DFT results

C₁₆H₁₆N₂O₅Zn (P1̄, triclinic)
functional: r²SCAN+rVV10
field gradient Vzz (Zn): -3.76 ×10²¹ V/m²
field gradient's asymmetry (Zn): 0.79
quadrupole coupling size (Zn): 11.1 MHz
highest NQR line (Zn): 3.04 MHz